Calculated properties

r2SCAN+rVV10 gives Ru_4 supported on CH3-passivated Si(111), every top-layer Si atom capped by a single CH3 (most stable of the structures adsorbed flat) (remark: may include a change of the surface itself; an atom lies within the surface; the lowest form lies wholly beneath the top layer; the flat form isn't level) a shortest Ru-Ru distance in the cluster of 2.75 Å, a closest contact with a surface Si atom of 2.31 Å, a sum of the Hirshfeld spin moments of the cluster atoms of 0.0 μB and an E_adh (vs. isolated cluster at its as-adsorbed geometry, positive if bound) of 18.01 eV.